Calculated properties

We ran r²SCAN on K$_{2}$V$_{5}$O$_{10}$ (space group #1) and found that its net magnetic moment μ is 0.06 μ_B/atom.
When cubic iron(II,III) oxide is calculated with LDA (remark: not the ground state), the net magnetic moment μ is 1.88 μ_B/atom. In the lab, Fe3O4 (Fd-3m) shows a saturation moment per atom of 0.57 μB (magnetite, approximate value).
When ordered Ru$_{2}$Ge$_{0.5}$Si$_{0.5}$ (space group #187) is calculated with PBEsol, the net magnetic moment μ is 0.21 μ_B/atom.
When MnZn (space group #221) is calculated with r²SCAN, the net magnetic moment μ is 1.87 μ_B/atom.
When LiFeF4 (space group I41/amd) (at 5 GPa) is calculated with mBJ (remark: not the ground state), the net magnetic moment μ is 0.83 μ_B/atom.
We ran r²SCAN on K$_{2}$CoSi$_{2}$O$_{6}$ (space group #20) and found that its net magnetic moment μ is 0.27 μ_B/atom.
When CuMnSb (space group #119) (-4.5% uniaxial strain parallel to [100]) is calculated with PBEsol, the net magnetic moment μ is 0.00 μ_B/atom.
When Na2FeC2O6 (space group R-3) is calculated with r²SCAN, the net magnetic moment μ is 0.00 μ_B/atom.
When FeAlNP (space group #156) is calculated with PBE (remark: not the ground state), the net magnetic moment μ is 0.93 μ_B/atom.
We ran PBEsol on MnFePdNi$_{9}$ (space group #38) and found that its net magnetic moment μ is 0.96 μ_B/atom.
When CaPbRu$_{2}$O$_{6}$ (space group #121) is calculated with LDA, the net magnetic moment μ is 0.09 μ_B/atom.
We ran optB88-vdW on L12 FeCu3 (space group Pm-3m) (remark: not the ground state) and found that its net magnetic moment μ is 0.64 μ_B/atom.
When a two-dimensional (2D) nanosheet of MnFeP$_{2}$S$_{6}$ is calculated with HSE06, the net magnetic moment μ is 0.90 μ_B/atom.
When ZrCrMo$_{4}$N$_{6}$ (space group #156) is calculated with PBE, the net magnetic moment μ is 0.11 μ_B/atom.
We ran WC on RuCoNi (space group P3m1) (+3% biaxial strain in the (0001) plane, other dimensions held) and found that its net magnetic moment μ is 0.62 μ_B/atom.
When AgPd$_{2}$FeO$_{4}$ (space group #12) is calculated with PBE, the net magnetic moment μ is 0.24 μ_B/atom.
We ran PBE on YScV$_{2}$O$_{6}$ (space group #164) (FM state) and found that its net magnetic moment μ is 0.32 μ_B/atom.
We ran PBEsol on V$_{3}$PdHg$_{8}$ (space group #123) and found that its net magnetic moment μ is 0.76 μ_B/atom.
We ran HSE03 on Co$_{3}$ZnF$_{8}$ (space group #10) and found that its net magnetic moment μ is 0.75 μ_B/atom.
We ran LAK on manganese disulfide (space group #205) and found that its net magnetic moment μ is 0.33 μ_B/atom.
We ran WC on PtNi$_{2}$ (space group #139) and found that its net magnetic moment μ is 0.54 μ_B/atom.
When Ni$_{4}$O$_{5}$ (space group #63) is calculated with LDA+U, the net magnetic moment μ is 0.67 μ_B/atom.
We ran revPBE on K2NiF4-type distrontium ruthenate (biaxially strained by -1.6% in the (001) plane) and found that its net magnetic moment μ is 0.00 μ_B/atom.
We ran PBEsol on Bi$_{2}$RuFeO$_{6}$ (space group #146) (biaxially strained by -1% in the (11$\bar{2}$0) plane) and found that its net magnetic moment μ is 0.39 μ_B/atom.